Computed values

According to MACE-MPA-0+D3(BJ) (machine-learned potential), ordered Sn0.25Ge0.5Si0.25O2 (P-1, no. 2) has a shear modulus (Hill average) of 133.3 GPa, a Young's modulus (Hill average) of 334.2 GPa, a highest zone-centre vibration of the computed cell of 820.5 cm⁻¹ and an energy of mixing from Ge3SiO8 and Sn3SiO8 in the C2/m structure of 30.96 meV/atom.

At the PET-OMat-S (machine-learned potential) level, Sn2Si3Ge5 (Cm) shows a shear modulus (Hill average) of 38.88 GPa, a Young's modulus (Hill average) of 95.39 GPa, a Poisson's ratio (Hill average) of 0.227, a Vickers hardness (empirical estimate) of 5.871 GPa, a longitudinal speed of sound in a polycrystal of 4.901 km/s and a transverse speed of sound in a polycrystal of 2.914 km/s.

According to MACE-MPA-0 (machine-learned potential), VNbO4 (Imm2, no. 44) has a shear modulus (Hill average) of 19.82 GPa, a Young's modulus (Hill average) of 56.29 GPa, a Poisson's ratio (Hill average) of 0.420, a longitudinal speed of sound in a polycrystal of 6.878 km/s, a transverse speed of sound in a polycrystal of 2.557 km/s and an elastic Debye temperature of 324.0 K.

At the PET-OMat-S (machine-learned potential) level, Pt2Ni5 (R-3m) shows a shear modulus (Hill average) of 94.58 GPa, a Young's modulus (Hill average) of 247.3 GPa, an elastic constant C11 of 369.1 GPa, an elastic constant C12 of 161.0 GPa, an elastic constant C13 of 127.3 GPa and an elastic constant C33 of 360.6 GPa.

At the MACE-MPA-0 (machine-learned potential) level, Lu2GeSiO7 (Cm, no. 8) shows a shear modulus (Hill average) of 61.27 GPa, a Young's modulus (Hill average) of 161.5 GPa, a highest zone-centre vibration of the computed cell of 993.7 cm⁻¹, a Poisson's ratio (Hill average) of 0.318, a longitudinal speed of sound in a polycrystal of 5.976 km/s and a transverse speed of sound in a polycrystal of 3.088 km/s.

At the MACE-MPA-0 (machine-learned potential) level, In2AlNP2 (P3m1, no. 156) shows a shear modulus (Hill average) of 33.93 GPa, a Young's modulus (Hill average) of 89.39 GPa, an elastic constant C11 of 140.4 GPa, an elastic constant C12 of 56.74 GPa, an elastic constant C13 of 48.43 GPa and an elastic constant C33 of 145.5 GPa.

According to MACE-MPA-0 (machine-learned potential), ordered Ge1.5SnSi0.5N4 (Pm, no. 6) has a shear modulus (Hill average) of 54.92 GPa, a Young's modulus (Hill average) of 147.9 GPa, a highest zone-centre vibration of the computed cell of 804.8 cm⁻¹, an energy of mixing from Ge3Si3N8 and Ge3Sn3N8 in the Pm structure of 2.339 meV/atom, a Poisson's ratio (Hill average) of 0.346 and a Vickers hardness (empirical estimate) of 8.293 GPa.

According to PET-MAD-S 1.6 (machine-learned potential), TeMoO6 (P4/mmm, no. 123) has a shear modulus (Hill average) of 129.0 GPa, a Young's modulus (Hill average) of 321.4 GPa, a highest zone-centre vibration of the computed cell of 1003 cm⁻¹, a Poisson's ratio (Hill average) of 0.246, a longitudinal speed of sound in a polycrystal of 8.849 km/s and a transverse speed of sound in a polycrystal of 5.138 km/s.

According to SevenNet-l3i5 (machine-learned potential), VPd3Ni2Si2Ge (Pm) has a shear modulus (Hill average) of 43.47 GPa, a Young's modulus (Hill average) of 120.7 GPa, a highest zone-centre vibration of the computed cell of 381.6 cm⁻¹, a Poisson's ratio (Hill average) of 0.388, a longitudinal speed of sound in a polycrystal of 5.330 km/s and a transverse speed of sound in a polycrystal of 2.281 km/s.

At the PBEsol level, In3PAsSb (Cm) shows a shear modulus (Hill average) of 25.71 GPa, a Young's modulus (Hill average) of 66.49 GPa, a Poisson's ratio (Hill average) of 0.293, a Vickers hardness (empirical estimate) of 3.882 GPa, a longitudinal speed of sound in a polycrystal of 4.027 km/s and a transverse speed of sound in a polycrystal of 2.178 km/s.

At the PET-MAD-S 1.6 (machine-learned potential) level, Hg2ZnS3 (Imm2, no. 44) shows a shear modulus (Hill average) of 18.65 GPa, a Young's modulus (Hill average) of 50.71 GPa, a highest zone-centre vibration of the computed cell of 307.3 cm⁻¹, a Poisson's ratio (Hill average) of 0.360, a longitudinal speed of sound in a polycrystal of 3.600 km/s and a transverse speed of sound in a polycrystal of 1.685 km/s.

According to MACE-MPA-0 (machine-learned potential), Cd2GeSiO6 (P21/c) has a shear modulus (Hill average) of 103.8 GPa, a Young's modulus (Hill average) of 265.1 GPa, a highest zone-centre vibration of the computed cell of 723.7 cm⁻¹, a Poisson's ratio (Hill average) of 0.278, a longitudinal speed of sound in a polycrystal of 6.983 km/s and a transverse speed of sound in a polycrystal of 3.874 km/s.

At the PBE level, zinc-blende GaP (F-43m) shows a shear modulus (Hill average) of 51.06 GPa, a Young's modulus (Hill average) of 125.4 GPa, an elastic constant C11 of 125.2 GPa, an elastic constant C12 of 52.56 GPa, an elastic constant C44 of 64.14 GPa and a highest zone-centre vibration of the computed cell of 348.8 cm⁻¹. In the lab, it shows a shear modulus of 56.5 GPa, a Young's modulus of 142 GPa, a C11 of 141.2 GPa (single crystal, 300 K), a C12 of 62.53 GPa (zincblende, single crystal, 300 K, n-type, 1-8e16 cm-3) and a C44 of 70.47 GPa (single crystal, 300 K).

At the MACE-MPA-0 (machine-learned potential) level, Li2ScBiS4 (C2/m) shows a shear modulus (Hill average) of 22.04 GPa and a Young's modulus (Hill average) of 56.47 GPa.

At the PET-OMAD-S (machine-learned potential) level, Nb6BC3 (Amm2, no. 38) shows a shear modulus (Hill average) of 141.0 GPa, a Young's modulus (Hill average) of 356.8 GPa, a highest zone-centre vibration of the computed cell of 579.8 cm⁻¹, an energy of mixing from Nb3B2 and Nb3C2 in the P4/mbm structure of 8.389 meV/atom, a Poisson's ratio (Hill average) of 0.265 and a longitudinal speed of sound in a polycrystal of 7.228 km/s.

At the LDA level, ordered BaI1.75Cl0.25 (Pm, no. 6) shows a shear modulus (Hill average) of 10.34 GPa, a Young's modulus (Hill average) of 27.71 GPa, a highest zone-centre vibration of the computed cell of 145.6 cm⁻¹, an energy of mixing from BaCl2 and BaI2 in the Pnma structure of -0.203 meV/atom, a Poisson's ratio (Hill average) of 0.340 and a longitudinal speed of sound in a polycrystal of 2.781 km/s.